Simulation summary

When PdPtGe2 in Pmn21 is calculated with SevenNet-0 (machine-learned potential), the ΔH_f is -0.49 eV per atom. When a sheet of Ta2Nb2Se3STe4 is calculated with PET-OMAD-S (machine-learned potential), the ΔH_f is -0.65 eV per atom. We ran MACE-MPA-0 (machine-learned potential) on trigonal MoSiC2 in P3m1 and found that its ΔH_f is 0.15 eV per atom. When orthorhombic intermetallic Ta3W5 in Pmmm is calculated with DFT (LDA), the ΔH_f is -0.09 eV per atom. We ran MACE-MPA-0 (machine-learned potential) on monoclinic ordered Ta0.5Nb1.5O5 in Pm and found that its ΔH_f is -2.73 eV per atom. When In8Te3Se3S2 in P3m1 is calculated with DFT (LDA) (remark: doubtful: it includes the strain energy of another functional's geometry), the ΔH_f is -0.43 eV per atom. When orthorhombic tungsten molybdenum silicide W2MoSi6 in Fmmm is calculated with WC (remark: doubtful: it includes the strain energy of another functional's geometry), the ΔH_f is -0.45 eV per atom. We ran DFT-PBE on monoclinic BiSbSeTe2 in Cm and found that its ΔH_f is -0.22 eV per atom.